{"compound": "ZrO2 in the tetragonal P42/nmc phase with 9.38% gallium and 9.38% vanadium substitution on the cation sublattice", "system": "stress-free, one quasi-random Zr26Ga3V3O64 cell", "method": "HSE06 on r2SCAN+rVV10 geometries", "remark": "not checked against measurements; the polar phase is strongly distorted; the tetragonal cell is distorted, and is tetragonal only on average", "highest filled level relative to the polar Pca21 phase's (aligned at the anions) [eV]": -0.04, "lowest empty level relative to the polar Pca21 phase's (aligned at the anions) [eV]": 0.35}
{"compound": "(Ca, Ta) co-doped monoclinic Hf0.5Zr0.5O2 (P21/c) with 6.25% Ca and 12.5% Ta on the cation sites", "system": "stress-free, one quasi-random Hf13Zr13Ta4Ca2O64 cell", "method": "HSE06 on r2SCAN+rVV10 geometries", "remark": "not checked against measurements", "highest filled level relative to the polar Pca21 phase's (aligned at the anions) [eV]": -0.14, "lowest empty level relative to the polar Pca21 phase's (aligned at the anions) [eV]": -0.04}
{"compound": "HfO2 in the orthorhombic Pbcn structure with 6.25% Y and 3.12% W substitution on the cation sublattice", "system": "stress-free, one quasi-random Hf29Y2WO64 cell", "method": "HSE06 on r2SCAN+rVV10 geometries", "remark": "not checked against measurements", "highest filled level relative to the polar Pca21 phase's (aligned at the anions) [eV]": -0.35, "lowest empty level relative to the polar Pca21 phase's (aligned at the anions) [eV]": 0.24}
{"compound": "(Sc, P) co-doped monoclinic Hf0.5Zr0.5O2 (P21/c) with 6.25% Sc and 6.25% P on the cation sites", "system": "stress-free, one quasi-random Hf14Zr14Sc2P2O64 cell", "method": "HSE06 on r2SCAN+rVV10 geometries", "remark": "not checked against measurements", "highest filled level relative to the polar Pca21 phase's (aligned at the anions) [eV]": -0.01, "lowest empty level relative to the polar Pca21 phase's (aligned at the anions) [eV]": -0.04}